At the rSCAN level, Ag2SrS2 [P-3m1, trigonal] shows an energy of formation of -1.06 eV per atom.
According to MACE-MPA-0 (machine-learned potential), Sc3Pt2In [P4/mmm] has a shear modulus (Hill average) of 36.24 GPa, a Young's modulus (Hill average) of 96.69 GPa, an elastic constant C11 of 135.4 GPa, an elastic constant C12 of 78.11 GPa, an elastic constant C13 of 84.96 GPa and an elastic constant C33 of 111.2 GPa.